We ran RPBE ΔSCF on r2SCAN+rVV10 geometries on a surface Pd atom (bonded to 2 H and 9 Pd, and to Si of the adsorbate; 0.2 Å above the adsorbate-free surface's top heavy atom) beside reacted SiH4 (split into SiH (on Pd) and 3 × H (on Pd)) on pristine palladium (111) substrate (adsorbed at a surface density of 0.95 × 10¹⁴ per cm²) (remark: its lab check passed, but had no case like this; other products may be lower) and found that its core-level Pd 3d5/2 binding energy (from the Fermi level, calibrated to one measured line) is 336.11 eV and its core-level Pd 3d5/2 binding-energy shift (relative to the substrate's own line) is 1.02 eV.